Q: What does DFT-PBEsol give for HfZrTi2Mn2Ru2 [P-4m2, no. 115]?
A: The mixing enthalpy with respect to F-43m ZrTiMnRu and F-43m HfTiMnRu is 0.243 meV/atom.